Calculations on Cu3Pd3In2SnSb in Pm ((001) in-plane biaxial strain of +0.5%) with PBEsol yield a density of electronic states g(E) within roughly 0.2 eV on either side of the Fermi level of 0.284 states/eV per atom and a mean in-plane stress (negative in compression) of 0.924 GPa.

Calculations on Ca2TaO4 in I4/mmm with LDA yield a density of electronic states g(E) within roughly 0.2 eV on either side of the Fermi level of 0.348 states/eV per atom.

With LDA, we obtain for In3Se4 in R-3m (-2.4% uniaxial strain along [1-100]) a density of electronic states g(E) within roughly 0.2 eV on either side of the Fermi level of 0.164 states/eV per atom.

With PBEsol, we obtain for Bi2S3 (bismuth(III) sulfide) in R-3m (remark: doubtful: the average over energy may be far from the value at the Fermi level itself, and can even change the other way) a density of electronic states g(E) within roughly 0.2 eV on either side of the Fermi level of 0.234 states/eV per atom.

With LDA, we obtain for GaCoF6 in R-3 (pressurized to 2.5 GPa) a density of electronic states g(E) within roughly 0.2 eV on either side of the Fermi level of 0.890 states/eV per atom, a DOS spin polarization near EF of -99.91 % and a largest single-site spin moment (m_max) of 3.041 Bohr magnetons.

Calculations on CrCo2Zn3 in Cmmm with PBEsol yield a density of electronic states g(E) within roughly 0.2 eV on either side of the Fermi level of 0.997 states/eV per atom, a DOS spin polarization near EF of -30.34 % and a largest single-site spin moment (m_max) of 2.401 Bohr magnetons.

With vdW-DF-cx, we obtain for NbMo in Cmmm a density of electronic states g(E) within roughly 0.2 eV on either side of the Fermi level of 0.623 states/eV per atom and an average vF of 7.628 10⁵ m/s.

With PBEsol, we obtain for SrPt2O6 in P-31m a density of electronic states g(E) within roughly 0.2 eV on either side of the Fermi level of 1.102 states/eV per atom, a shear modulus (VRH average) of 35.83 GPa, a Young's modulus (Voigt–Reuss–Hill average) of 95.82 GPa, an elastic stiffness constant C11 of 197.7 GPa, an elastic stiffness constant C12 of 121.1 GPa and an elastic stiffness constant C13 of 64.18 GPa.